Computed values

[r²SCAN+SOC] Ca3InP3 [Pnma, No. 62]: valence spin splitting = 0.00 meV, valence spin splitting coefficient α = 0.00 eV Å, conduction spin splitting = 0.00 meV, conduction spin splitting coefficient α = 0.00 eV Å